DFT results

rhombohedral bismuth(III) selenide (R-3m, #166) by PBE0 → calculated band gap 1.11 eV [observed: band gap 0.28 eV (tetradymite type)]
trigonal SnPd4Te5Se5 (P3m1, #156), uniaxially strained by -0.75% along [1-100] by DFT (LDA) → density of states within about 0.4 eV of the Fermi level 0.490 states/eV per atom
orthorhombic manganese(II) sulfide (MnS) (Cmc2_1, #36) by hybrid DFT (HSE06) → largest spin moment on one atom 4.107 μB [observed: MnS (α, Fm-3m): ordered moment 5 μB (for Mn, low temperature, neutron diffraction)]
orthorhombic YGe3 (yttrium germanide) (Cmcm, #63), (001)-plane biaxial strain: -3% by DFT (r2SCAN) → longest distance from Ge to its first shell of neighbours 2.970 Å, strain normal to the (001) plane 2.034 %